First-principles data

Tl₂Ba₂S₃ in C2/m by r2SCAN+rVV10 → hole eff. mass (11° from bc-plane normal) 0.36 m_0, effective mass of holes in the b direction 0.53 m_0, effective hole mass along a direction tilted 11° from the c axis 2.1 m_0
YMgAg in P-62m by DFT (r2SCAN) → Y 4d PDOS at EF (states/eV/Y atom) 1.39, Ag 4d PDOS at EF (states/eV/Ag atom) 0.049
C₁₃H₁₆AgClN₂ in P-1 by r2SCAN+rVV10 → ⟨q_Bader⟩(Ag) 0.45 e, ⟨q_Bader⟩(C) 0.16 e, ⟨q_Bader⟩(N) -1.35 e, ⟨q_Bader⟩(H) 0.05 e, ⟨q_Bader⟩(Cl) -0.67 e
Na₂Pa₂USe₆ in C2/m by r2SCAN+rVV10 → net magnetization 0.00 μB per atom
CuTcO₄ in Cmcm by DFT (r2SCAN) → elastic stiffness C11 119 GPa, elastic stiffness C12 41.0 GPa, elastic stiffness C13 29.1 GPa, elastic stiffness C22 81.3 GPa, elastic stiffness C23 21.1 GPa, elastic stiffness C33 46.7 GPa
Sr2PdZrO6 in P21/c by DFT (r2SCAN) → r2SCAN gap without SOC 1.62 eV
Mg3In4Sn4 in C2/m by DFT (r2SCAN) → free-carrier plasma frequency 6.18 eV, root-mean-square Fermi velocity 9.62 ×10⁵ m/s, λ × ρ0 13.5 ×10⁻¹⁶ Ω m², smallest intraband plasma frequency 5.28 eV, highest plasma frequency ωp in any direction 7.16 eV, product of resistivity and electron mean free path along the most favourable axis 10.8 ×10⁻¹⁶ Ω m²
La₂O₂Te (lanthanum oxytelluride) in P6₃/mmc by r2SCAN shifted to the HSE06 gap → calculated blueshift of the absorption onset from the bandgap 0.40 eV, direct-transition absorption onset at α = 10 × 10⁴ cm⁻¹ 3.26 eV, α_direct at λ = 589 nm 0.18 per μm, photovoltaic efficiency limit of a 0.5 μm film from direct optical transitions 13.3 %
SrIn2(P2O7)2 in C2/c by DFT (r2SCAN) → O 2p orbital occupancy per atom 5.0, VBM-referenced center of mass of the occupied O 2p partial DOS -2.73 eV
Fe3V2P6O24Te in P1 by r2SCAN+U → mean Fe Bader volume 7.6 Å^3, mean V Bader volume 10.2 Å^3, mean P Bader volume 2.8 Å^3, mean O Bader volume 14.9 Å^3, mean Te Bader volume 14.6 Å^3
C2H7N4SBr in P-1 by r2SCAN+rVV10 → mean C Bader volume 5.7 Å^3, mean H Bader volume 3.0 Å^3, mean N Bader volume 15.1 Å^3, mean S Bader volume 29.8 Å^3, mean Br Bader volume 40.0 Å^3
Y3CoPd in C2/m by DFT (r2SCAN) → atomic volume 23.6 A^3/atom
CoRuAlSi in Pmmm by DFT (r2SCAN) → Co 3d orbital occupancy per atom 8.1, EF-referenced center of mass of the occupied Co 3d partial DOS -2.29 eV, Ru 4d orbital occupancy per atom 7.7, EF-referenced center of mass of the occupied Ru 4d partial DOS -3.60 eV, Al 3p orbital occupancy per atom 2.1, EF-referenced center of mass of the occupied Al 3p partial DOS -5.16 eV
Y2Mn3RuSi4 in P-4m2 by DFT (r2SCAN) → formation energy per atom -0.74 eV/atom
K₃CuO₂ in P4₁2₁2 by hybrid DFT (HSE06) → calculated Eg 3.26 eV
VCrAl in I4mm by DFT (r2SCAN) → size of the Cr NMR quadrupolar coupling CQ 9.54 MHz, highest nuclear quadrupole resonance frequency of chromium 4.77 MHz, electric field gradient Vzz at Al -2.05 ×10²¹ V/m², quadrupole asymmetry parameter for aluminum 0.00, size of the Al NMR quadrupolar coupling CQ 7.27 MHz, highest nuclear quadrupole resonance frequency of aluminum 2.18 MHz